Simulation summary

According to DFT-r2SCAN, Y2AlSi2 (yttrium aluminum silicide) in C2/m has a density of electronic states g(E) within roughly 0.4 eV on either side of the Fermi level of 0.433 states/eV per atom.

At the DFT-HSE06 level, ordered FeSn0.5Si0.5 in Immm shows a density of electronic states g(E) within roughly 0.4 eV on either side of the Fermi level of 0.152 states/eV per atom.